DFT results

orthorhombic CuInHfS$_3$ [Cmcm] was studied in r²SCAN, where its enthalpy of formation equals -1.10 eV atom⁻¹.